Computed values

## gaseous Ru(allyl)(CO)2, name: (allyl)dicarbonylruthenium
r²SCAN-D4//ωB97X-D3(BJ) results
remark: not checked against measurements
VIE: 8.56 eV
ionization energy (adiabatic): 7.33 eV
VEA: 1.58 eV
adiabatic electron affinity (EA_a): 1.82 eV
anion VDE: 1.92 eV

## wurtzite AlN with Sc on 8.33% of the cation sites, (0001) film at -3% biaxial strain, one quasi-random Al44Sc4N48 cell
PBEsol results
remark: not checked against measurements
basal-plane static dielectric constant at fixed strain: 8.36
c-axis static dielectric constant, strain-clamped: 9.84

## LaPdP in P63/mmc, #194, after r2SCAN structural relaxation
PBEsol results
average Fermi velocity: 4.22 ×10⁵ m/s

## the reaction Ni(Me-amd)2(g) + H2(g) → Ni(s) + 2 HMe-amd(g), HMe-amd: N,N'-dimethylacetamidine, Me-amd: N,N'-dimethylacetamidinate
CCSD(T) with measured sublimation enthalpies results
ΔH_298K for the reaction: -0.85 eV

## PtTe in R-3m, #166, after r2SCAN structural relaxation
HSE06 + Boltzmann transport with a constant mean free path results
remark: the same calculation in r2SCAN missed its lab check; without dispersion, so weakly bound layers or chains may lie too far apart
apparent carrier density 1/(e·abs(⟨RH⟩)) at 295 K: 3.62 ×10²² cm⁻³
μ_Hall/ℓ (T = 295 K, MFP ℓ in nm): 1.39 cm²/(V s)

## amorphous hydrogenated silicon carbonitride (a-SiCN:H) containing 39 at.% hydrogen (Si36N22C28H54 model), reaction Si-CH3 + HF → Si-F + CH4 of one molecule with one Si-CH3 bond, a single 1.86 Å bond, picked for its low TS energy, between the attacked Si (bound to 2 N, 2 C) and the leaving C (bound to 3 H, 1 Si, angles to the bond 110°, 111°, 112°)
r²SCAN on r²SCAN+rVV10 geometries results
remark: the same calculation in r2SCAN+rVV10 missed its lab check on reaction energies; the glass is a bond-switching model
energy of reaction (referenced to the free gas and pristine glass, with the byproduct desorbed to the gas phase, negative when favorable): -1.71 eV

## low-density amorphous InGaZnO4 (4.75 g/cm³), In atom (neighbours O at 2.16, 2.20, 2.34, 2.44 and 2.47 Å; nearest metal Ga at 3.06 Å; 2.06 Å from the defect) with the most spin in its sphere at an O vacancy (charge +1; the missing O was bonded to 1 In and 3 Zn; nearest metals In at 2.1 Å, Zn at 2.1 Å, Zn at 2.4 Å, Zn at 3.0 Å and Zn at 3.1 Å)
r²SCAN results
remark: a learned potential made the glass; it may ionize in a larger cell; this form is never the stable one in HSE06
s-channel spin population in the atom's projector augmented-wave sphere: 0.153 electrons
p-orbital spin population in the atom's PAW sphere: 0.048 electrons
local d spin magnetization in the PAW sphere: 0.003 electrons

## Al in Fm-3m, #225, cleavage fracture on a (111) plane decorated with Rh_Al substitutional defects, rhodium sheet concentration 3.63/nm², equivalent to 1 in every 4 primitive planar cells, neutral supercell, split at an interlayer distance of 2.30 Å
r²SCAN results
energy per unit area to pull the two half-crystals rigidly apart by 2.2 Å: 1.889 J/m2
unrelaxed W_sep at large separation: 2.105 J/m2